Computed values

Task: estimate the r2SCAN+D4 result for C2H8N4O3 (space group P21/c) (at 0.5 GPa) (remark: doubtful).
Answer: reciprocal of the direction-averaged inverse hole effective mass 4.040 m₀

Q: What does PBEsol+D3 give for BrCl<sub>2</sub>Na<sub>3</sub> (space group P-3m1, no. 164)?
A: The reciprocal of the direction-averaged inverse hole effective mass is 1.141 m₀.

Q: What does AM05 give for C<sub>38</sub>H<sub>40</sub>Cl<sub>6</sub>N<sub>6</sub>O<sub>2</sub>S<sub>2</sub> (space group P-1, no. 2) (1 GPa)?
A: The reciprocal of the direction-averaged inverse hole effective mass is 0.874 m₀.

Task: estimate the DFT (r2SCAN) result for MgO<sub>2</sub>Zn (space group Cm, no. 8) (remark: doubtful).
Answer: reciprocal of the direction-averaged inverse hole effective mass 1.038 m₀